DFT results

DFT-r2SCAN gives CLu3Sn (space group Pm-3m) a states at Fermi level with spin-orbit coupling of 0.41 per eV per atom.
DFT-r2SCAN predicts that Ir2MnAl (space group P4/mmm) has a states at Fermi level with spin-orbit coupling of 0.36 per eV per atom and a cohesive energy with spin-orbit coupling of 5.62 eV/atom.
DFT-r2SCAN gives AuBaZn3 (space group I4mm) a states at Fermi level with spin-orbit coupling of 0.51 per eV per atom.
DFT-r2SCAN predicts that MoVW (space group I4mm) has a states at Fermi level with spin-orbit coupling of 0.39 per eV per atom.